Calculated properties

rev-vdW-DF2 predicts that a sheet of SnWMoS₆ (Cm) (2-layer slab) has an E_vac − E_CBM of 5.05 eV. HISS predicts that the (100) surface of Ag2HgSiSe4 (I-42m) (14.6 Å film) has an E_vac − E_CBM of 5.16 eV. OFR2 predicts that the (0 1 0) surface of ZnGePAs (Cc) (11.8-Å-thick slab) has an E_vac − E_CBM of 4.44 eV. PBEsol gives the (1 0 1) surface of BaSr₂Fe₂O₆ (I4/mmm) (3.8-Å-thick slab) (remark: not the ground state) an E_vac − E_CBM of 3.23 eV.